With PBEsol, we obtain for the hcp Ru(0001) / 1 atomic plane of bcc Ta(110) / hcp Ru(0001) junction (stack listed bottom to top, 11:9:11 surface unit cells, maximum strain 0.1%, twist between close-packed rows of successive crystals 5° then 5°) (remark: the same calculation in r2SCAN missed its lab check; an idealized interface) a work of adhesion W$_{ad}$ at the Ta/upper Ru interface of 5.64 J/m².
With harmonic transition-state theory on r²SCAN+rVV10//rev-vdW-DF2, we obtain for the reaction CH2C(C)C(CH)CH2* → CH2C(C)C(C)CH2* + H* on Ru(10-15) (remark: the same calculation in rev-vdW-DF2 missed its lab check on barriers) a log10 k$_{f}$(200 °C) in s⁻¹ of 10.0, a log10 k$_{f}$(300 °C) in s⁻¹ of 10.6, a log10 k$_{f}$(400 °C) in s⁻¹ of 11.0 and a log10 of the reverse rate constant in s⁻¹ at 300 °C, per site at unit coverages of 4.8.